DFT results

crystal  symmetry  system  method  DOS near EF (about ±0.2 eV) [states/eV per atom]  average vF [10⁵ m/s]
NbCr3  Immm  using the VCr3 cell parameters  DFT-r2SCAN  0.541  5.866